Simulation summary

Crystal	Space group	Case	Theory	Remark	Result
gaseous Fe(PF3)	-	name: (trifluorophosphine)iron	binary-encounter-Bethe (BEB) theory on G0W0 levels//ωB97X-D3(BJ)	not checked against measurements; a ground state's spin is unsure	Maxwellian electron-impact ionization rate coefficient at Te = 2 eV 1.1e-15 m³/s; Maxwellian electron-impact ionization rate coefficient at Te = 3 eV 4.8e-15 m³/s; Maxwellian electron-impact ionization rate coefficient at Te = 5 eV 2e-14 m³/s; Maxwellian electron-impact ionization rate coefficient at Te = 10 eV 7.8e-14 m³/s
diamond cubic Si	Fd-3m	interstitial C next to interstitial F, net spin 1 μB at charge 0 and 0 μB at charge -1	r2SCAN	this method missed its lab check	E(0/1-) - E_VBM 0.51 eV; E_CBM - E(0/1-) 0.27 eV
gas-phase ion-pair formation e⁻ + LaH(OiPr)2 → La(OiPr)2⁺ + H⁻ + e⁻	-	-	ωB97M-V//ωB97X-D3(BJ)	not checked against measurements	thermodynamic energy threshold E_thr at 0 K 6.75 eV
a shorted capacitor of polar (Pca21) HfO2 (001) between Mo(110) electrodes	-	10 cation planes thick, bcc Mo strained to fit the film, abrupt single-domain model, polarization counted from cubic fluorite, planes counted from the interface that the polarization points away from	r2SCAN+rVV10	not checked against measurements	average Bader charge of the cations in cation plane 1 2.45 e; average Bader charge of the cations in cation plane 2 2.66 e; average Bader charge of the cations in cation plane 3 2.66 e; average Bader charge of the cations in cation plane 4 2.66 e; average Bader charge of the cations in cation plane 5 2.66 e; average Bader charge of the cations in cation plane 6 2.66 e
a-GaZnO (Ga:Zn = 5:1)	-	O atom (bonded to 2 Ga and 1 Zn at 1.83 to 2.00 Å) (the higher in coupling of 2 such), defect-free quenched configuration #5	r2SCAN	such values missed their lab check; a learned potential made the glass	¹⁷O quadrupolar coupling constant C_Q 6.30 MHz; quadrupole asymmetry parameter η 0.35
amorphous In-Ga-Zn-O (In:Ga:Zn = 1:4:1)	-	hydroxyl's O at interstitial H (charge -1; with two electrons trapped on metals)	r2SCAN ΔSCF	a learned potential made the glass; some sites may ionize in a larger cell; some sites aren't minima in HSE06; most sites include a lasting rearrangement of the glass; most sites are probably less stable than at charge +1	O 1s ΔBE spread (1σ over 34 sites) 0.49 eV
Σ5 (001) twist bicrystal of bcc Mo with Ni at the interface	-	dopant on Mo site, 1.01 dopant atoms/nm²	r2SCAN	-	closest Ni-Mo approach 2.49 Å; QTAIM (Bader) atomic charge of the Ni solute -0.64 e; extra boundary-normal displacement of the grains compared with the clean boundary (positive = expansion) -0.04 Å
hydroxylated α-Al2O3 (0001) with a bridging OH density of 15.3 nm⁻²	-	reaction O-H* + Ge2H6 → O-GeH3* + GeH4 (first ligand exchange; GeH3 = germyl), simulation cell of area 1.37 nm²	r2SCAN+rVV10	-	vacuum-referenced highest occupied level of the unreacted slab -5.57 eV; slab LUMO energy relative to vacuum before the reaction step -0.60 eV; highest occupied level of the slab relative to the vacuum level after the reaction and removal of any gaseous product -5.64 eV; E_LUMO − E_vac of the slab after reaction, with any gaseous byproduct removed -0.77 eV
a single W adatom on Cu(100) with Ga in a quarter of its top layer	-	-	PBEsol	the same calculation in r2SCAN+rVV10 missed its lab check on metal adatoms; the adatom is metastable, as it's lower once it enters or rearranges the surface; functionals disagree on its spin; the added element's arrangement is assumed	adsorption energy relative to the free atom (negative = bound) -4.142 eV
A-type La2O3	-	Hf-Zr pair (Hf_La–Zr_La), charge 0, on the O site with 4 La at 2.37 to 2.45 Å, atom: O with 1 Hf at 2.08 Å, 1 Zr at 2.18 Å and 2 La at 2.48 to 2.49 Å, 2.1 Å from the defect	PBEsol ΔSCF on r2SCAN geometries	such values missed their lab check	O 1s binding energy shift with respect to the corresponding site in the pristine bulk 0.32 eV; O 1s BE shift referenced to the mean over O sites in the pristine host 0.44 eV
clean m-ZrO2(-111)	-	surface Zr atom (bonded to 6 O and H; 1.1 Å below the adsorbate-free surface's top heavy atom) beside intact adsorbed SiH2(NEt2)2, surface coverage 0.75 nm⁻²	r2SCAN+rVV10	-	smallest bonded Zr–O distance 2.03 Å; max. Zr-O bond distance 2.26 Å; Zr-H bond distance 2.27 Å
an O vacancy with added H and OH near the interface of amorphous SiO2 on monolayer MoS2	-	1.8 Å into the amorphous SiO2 from interface 1	r2SCAN+rVV10	one site in one model; shallow levels aren't counted; a lower structure may be missing	stable net charge for a Fermi energy anywhere between the band edges of the MoS2 monolayer 0.00 e
fluorine-passivated β-Ga2O3(010) with 11.6 fluorine atoms per nm²	-	reaction Ga* + 3 F* + 3 Hdmae(g) → Ga vacancy + Ga(dmae)3(g) + 3 HF(g) (dmae = 2-dimethylaminoethoxide) at a top Ga atom (originally bonded to 3 F and 2 O), cell area 1.37 nm²	HSE06-D3(BJ)//r2SCAN+rVV10	r2SCAN+rVV10 missed its lab check on which materials etch; the surface is metastable, as it has a lower form	total reaction energy per atom removed 3.68 eV
reaction Al(CH3)2Cl* → Al(CH3)2* + Cl* on Al-terminated γ-TiAl(110) precovered with 8.8 CH3 per nm²	-	A = 1.37 nm²	optB88-vdW//rev-vdW-DF2	the same calculation in rev-vdW-DF2 missed its lab check on clean surfaces' barriers; the layer has a lower arrangement that the search missed; the barrier may be too high, as the path starts above the reactants' lowest state; the saddle has no imaginary mode on a rigid slab; the surface itself rearranges; counts from the reactant's rearranged layer; the top may be too high, as its layer is in a higher form than the reactant's; the search may have missed a lower arrangement of the layer; may include a further rebuilding of the surface; the layer is metastable	transition-state level on the energy profile, with the gas-phase reactant as zero 1.13 eV
GaInO4Zn	P2/m, monoclinic	Al-Li pair (Al_Zn–Li_Zn), Ga and Zn ordered in rows, charge +1, spin 1/2, about C1 symmetry, nucleus: Al with 5 O at 1.80 to 2.09 Å, part of the defect, 4.14 Å from the atom with the most spin	HSE06	the isotropic part lacks core polarization	smallest-magnitude principal component of A(²⁷Al) -0.06 MHz; intermediate-magnitude principal value of the ²⁷Al hyperfine tensor -0.80 MHz; largest-magnitude principal component of A(²⁷Al) -0.82 MHz
polar orthorhombic HfO2	Pca21, orthorhombic	Sc-Si pair (Sc_Hf–Si_Hf), charge 0, spin 1/2, about C1 symmetry, nucleus: Hf with 7 O at 2.01 to 2.65 Å, 2.65 Å from the atom with the most spin, mean of 2 alike	HSE06	a lower, rearranged state exists; the electron may be partly the host's own; the isotropic part lacks core polarization	¹⁷⁷Hf A-tensor eigenvalue of smallest magnitude -5.47 MHz; ¹⁷⁷Hf principal hyperfine coupling constant (middle by magnitude) -5.84 MHz; largest-magnitude principal value of the ¹⁷⁷Hf hyperfine tensor -6.09 MHz